Simulation summary

Hf$_{0.75}$Zr$_{0.25}$O$_{2}$ (Pbcn, SG 60) with silicon at 3.12% of cation sites, σ = 0, single SQS configuration, Hf$_{23}$Zr$_{8}$SiO$_{64}$ by DFT (r2SCAN) (remark: not checked against measurements) => shortest edge of the pseudocubic cell 4.907 Å, middle edge of the pseudocubic cell 5.196 Å, longest edge of the pseudocubic cell 5.703 Å
antipolar HfO$_{2}$ (orthorhombic, Pbca, No. 61) with cation-site occupancies of 6.25% Al and 6.25% Gd and a compensating O-site vacancy fraction of 3.12%, σ = 0, single SQS configuration, Hf$_{28}$Al$_{2}$Gd$_{2}$O$_{62}$ by DFT (r2SCAN) (remark: not checked against measurements) => shortest edge of the pseudocubic cell 5.033 Å, middle edge of the pseudocubic cell 5.069 Å, longest edge of the pseudocubic cell 5.214 Å
Zn,W co-doped antipolar orthorhombic Pbca ZrO$_{2}$ with 3.12% Zn and 3.12% W on the cation sites, σ = 0, single SQS configuration, Zr$_{30}$ZnWO$_{64}$ by DFT-PBEsol (remark: not checked against measurements) => shortest edge of the pseudocubic cell 5.014 Å, middle edge of the pseudocubic cell 5.066 Å, longest edge of the pseudocubic cell 5.236 Å
Al,H-codoped monoclinic ZrO$_{2}$ (P21/c) with Al on 3.12% of cation sites and H on 1.56% of anion sites, σ = 0, single SQS configuration, Zr$_{31}$AlO$_{63}$H by DFT (r2SCAN) (remark: not checked against measurements) => shortest edge of the pseudocubic cell 5.152 Å, middle edge of the pseudocubic cell 5.203 Å, longest edge of the pseudocubic cell 5.343 Å
tetragonal (P42/nmc) HfO2 with Mg on 3.12% of the cation sites, compensating vacancies on 1.56% of the O sites and uncompensated vacancies on 3.12% of the O sites, stress-free, one quasi-random Hf31MgO61 cell by r²SCAN+rVV10 (remark: not checked against measurements; the tetragonal cell is distorted, and is tetragonal only on average; the atoms moved further after the cell was relaxed, which leaves some stress) => shortest edge of the pseudocubic cell 5.045 Å, middle edge of the pseudocubic cell 5.046 Å, longest edge of the pseudocubic cell 5.151 Å
antipolar Pbca-ZrO$_{2}$ with 12.5% of the host cations replaced by titanium, +2% biaxial strain relative to the polar phase's (111) plane, lowest-energy orientation for this phase, one Zr$_{28}$Ti$_{4}$O$_{64}$ SQS cell by r²SCAN+rVV10 (remark: not checked against measurements) => shortest edge of the pseudocubic cell 5.038 Å, middle edge of the pseudocubic cell 5.091 Å, longest edge of the pseudocubic cell 5.280 Å
tetragonal (P42/nmc) HfO2 with Pr on 18.8% of the cation sites and compensating vacancies on 4.69% of the O sites, stress-free, one quasi-random Hf26Pr6O61 cell by DFT (LDA) (remark: not checked against measurements; the tetragonal cell is distorted, and is tetragonal only on average; nearer to cubic than to tetragonal) => shortest edge of the pseudocubic cell 5.109 Å, middle edge of the pseudocubic cell 5.109 Å, longest edge of the pseudocubic cell 5.119 Å
Hf$_{0.5}$Zr$_{0.5}$O$_{2}$ (polar orthorhombic Pca2₁) doped with Mg on 6.25% of the cation sublattice and charge-balanced by vacancies on 3.12% of O sites, +2% biaxial strain relative to the polar phase's (001) plane, lowest-energy orientation for this phase, one Hf$_{15}$Zr$_{15}$Mg$_{2}$O$_{62}$ SQS cell by r²SCAN+rVV10 (remark: not checked against measurements) => shortest edge of the pseudocubic cell 4.988 Å, middle edge of the pseudocubic cell 5.146 Å, longest edge of the pseudocubic cell 5.324 Å
antipolar orthorhombic (Pbca) ZrO2 with La on 6.25% of the cation sites and compensating vacancies on 1.56% of the O sites, clamped to the polar phase's (111) plane at 0% biaxial strain, in its own lowest orientation, one quasi-random Zr30La2O63 cell by DFT-PBEsol (remark: not checked against measurements) => shortest edge of the pseudocubic cell 5.054 Å, middle edge of the pseudocubic cell 5.111 Å, longest edge of the pseudocubic cell 5.276 Å
antipolar Pbca-ZrO$_{2}$ with 12.5% of the host cations replaced by gadolinium and 3.12% of the oxygen sites left vacant to compensate, +2% biaxial strain relative to the polar phase's (001) plane, lowest-energy orientation for this phase, one Zr$_{28}$Gd$_{4}$O$_{62}$ SQS cell by DFT-PBEsol (remark: not checked against measurements) => shortest edge of the pseudocubic cell 5.006 Å, middle edge of the pseudocubic cell 5.201 Å, longest edge of the pseudocubic cell 5.384 Å
antipolar Pbca-ZrO$_{2}$ with 3.12% of the host cations replaced by zinc and 1.56% of the oxygen sites left vacant to compensate, +2% biaxial strain relative to the polar phase's (111) plane, lowest-energy orientation for this phase, one Zr$_{31}$ZnO$_{63}$ SQS cell by r²SCAN+rVV10 (remark: not checked against measurements) => shortest edge of the pseudocubic cell 5.087 Å, middle edge of the pseudocubic cell 5.128 Å, longest edge of the pseudocubic cell 5.308 Å
HfO$_{2}$ (polar orthorhombic Pca2₁) doped with Er on 6.25% of the cation sublattice and charge-balanced by vacancies on 1.56% of O sites, +2% biaxial strain relative to the polar phase's (001) plane, lowest-energy orientation for this phase, one Hf$_{30}$Er$_{2}$O$_{63}$ SQS cell by r²SCAN+rVV10 (remark: not checked against measurements) => shortest edge of the pseudocubic cell 4.976 Å, middle edge of the pseudocubic cell 5.132 Å, longest edge of the pseudocubic cell 5.349 Å
tetragonal P42/nmc HfO$_{2}$ with Y and Mo substituting 12.5% and 6.25% of the cations, respectively, σ = 0, single SQS configuration, Hf$_{26}$Y$_{4}$Mo$_{2}$O$_{64}$ by r²SCAN+rVV10 (remark: not checked against measurements; the tetragonal cell is distorted, and is tetragonal only on average) => shortest edge of the pseudocubic cell 5.083 Å, middle edge of the pseudocubic cell 5.107 Å, longest edge of the pseudocubic cell 5.190 Å
tetragonal P42/nmc ZrO$_{2}$ with Al and V substituting 6.25% and 6.25% of the cations, respectively, σ = 0, single SQS configuration, Zr$_{28}$Al$_{2}$V$_{2}$O$_{64}$ by DFT (r2SCAN) (remark: not checked against measurements; the tetragonal cell is distorted, and is tetragonal only on average) => shortest edge of the pseudocubic cell 5.076 Å
Ge/Sn co-substituted ZrO$_{2}$ (monoclinic, P21/c) with cation fractions of 3.12% and 3.12%, respectively, σ = 0, single SQS configuration, Zr$_{30}$GeSnO$_{64}$ by r²SCAN+rVV10 (remark: not checked against measurements) => shortest edge of the pseudocubic cell 5.128 Å, middle edge of the pseudocubic cell 5.186 Å, longest edge of the pseudocubic cell 5.332 Å
antipolar orthorhombic (Pbca) HfO2 with La on 12.5% of the cation sites and compensating vacancies on 3.12% of the O sites, with the dopants filling adjacent cation planes in turn, normal to the polar phase's c axis, stress-free, Hf28La4O62 cell by r²SCAN+rVV10 (remark: not checked against measurements) => shortest edge of the pseudocubic cell 5.082 Å, middle edge of the pseudocubic cell 5.147 Å, longest edge of the pseudocubic cell 5.243 Å
(Ba,Ta)-codoped HfO$_{2}$ in the non-polar Pbcn phase, with Ba on 6.25% and Ta on 12.5% of cation sites, σ = 0, single SQS configuration, Hf$_{26}$Ta$_{4}$Ba$_{2}$O$_{64}$ by DFT (r2SCAN) (remark: not checked against measurements) => shortest edge of the pseudocubic cell 4.926 Å, middle edge of the pseudocubic cell 5.255 Å, longest edge of the pseudocubic cell 5.724 Å
antipolar orthorhombic (Pbca) ZrO2 with Sr on 6.25% of the cation sites and compensating vacancies on 3.12% of the O sites, clamped to the polar phase's (001) plane at +2% biaxial strain, in its own lowest orientation, one quasi-random Zr30Sr2O62 cell by DFT (r2SCAN) (remark: not checked against measurements) => shortest edge of the pseudocubic cell 5.015 Å, middle edge of the pseudocubic cell 5.180 Å, longest edge of the pseudocubic cell 5.416 Å
antipolar orthorhombic (Pbca) HfO2 with Mg on 3.12% of the cation sites and Nb on 6.25% of the cation sites, stress-free, one quasi-random Hf29Nb2MgO64 cell by r²SCAN+rVV10 (remark: not checked against measurements) => shortest edge of the pseudocubic cell 4.978 Å, middle edge of the pseudocubic cell 5.039 Å, longest edge of the pseudocubic cell 5.209 Å
antipolar Pbca-Hf$_{0.5}$Zr$_{0.5}$O$_{2}$ with 6.25% of the host cations replaced by strontium and 3.12% of the oxygen sites left vacant to compensate, -2% biaxial strain relative to the polar phase's (111) plane, lowest-energy orientation for this phase, one Hf$_{15}$Zr$_{15}$Sr$_{2}$O$_{62}$ SQS cell by DFT (r2SCAN) (remark: not checked against measurements) => shortest edge of the pseudocubic cell 5.009 Å, middle edge of the pseudocubic cell 5.107 Å, longest edge of the pseudocubic cell 5.248 Å
tetragonal (P42/nmc) phase of Hf$_{0.5}$Zr$_{0.5}$O$_{2}$ doped with Ba on 6.25% of cation sites, with 3.12% of the O sites vacant for charge compensation, 0% biaxial strain relative to the polar phase's (111) plane, lowest-energy orientation for this phase, one Hf$_{15}$Zr$_{15}$Ba$_{2}$O$_{62}$ SQS cell by DFT (r2SCAN) (remark: not checked against measurements; the tetragonal cell is distorted, and is tetragonal only on average) => shortest edge of the pseudocubic cell 5.118 Å, middle edge of the pseudocubic cell 5.182 Å, longest edge of the pseudocubic cell 5.217 Å
3.12 cat.% Ca-doped tetragonal HfO$_{2}$ (P42/nmc) with 1.56% compensating plus 3.12% uncompensated vacancies on the O sites, σ = 0, single SQS configuration, Hf$_{31}$CaO$_{61}$ by hybrid DFT (HSE06) (remark: not checked against measurements; the tetragonal cell is distorted, and is tetragonal only on average) => shortest edge of the pseudocubic cell 5.069 Å, middle edge of the pseudocubic cell 5.078 Å, longest edge of the pseudocubic cell 5.178 Å
Sr/Nb co-substituted HfO$_{2}$ (monoclinic, P21/c) with cation fractions of 6.25% and 12.5%, respectively, σ = 0, single SQS configuration, Hf$_{26}$Nb$_{4}$Sr$_{2}$O$_{64}$ by hybrid DFT (HSE06) (remark: not checked against measurements) => shortest edge of the pseudocubic cell 5.148 Å, middle edge of the pseudocubic cell 5.190 Å, longest edge of the pseudocubic cell 5.311 Å
antipolar orthorhombic (Pbca) ZrO2 with Al on 12.5% of the cation sites and Mo on 6.25% of the cation sites, stress-free, one quasi-random Zr26Al4Mo2O64 cell by DFT (r2SCAN) (remark: not checked against measurements) => shortest edge of the pseudocubic cell 5.006 Å, middle edge of the pseudocubic cell 5.054 Å, longest edge of the pseudocubic cell 5.217 Å